Simulation summary

According to DFT (LDA), PbZn₄Se₅ (lead zinc selenide) [I4/mmm] (at 3 GPa) (remark: doubtful) has a density of states within about 0.2 eV of the Fermi energy of 0.186 states/eV per atom.

At the DFT-PBE level, Fe₃Co₄Ni₂Si₃ (iron cobalt nickel silicide) [P3̄m1] shows a volume per atom of 11 Å³/atom.

According to r²SCAN+rVV10, YSc₂AlN₄ (yttrium scandium aluminum nitride) [Cm] (+1.5% biaxial strain in the (100) plane, other dimensions held) has a calculated E_gap of 0.8 eV.

According to DFT-PBE, ordered HgCaAs₀.₅Sb₀.₅ [P4mm] (remark: without LO-TO splitting) has a highest optical phonon frequency at Γ of 200 1/cm.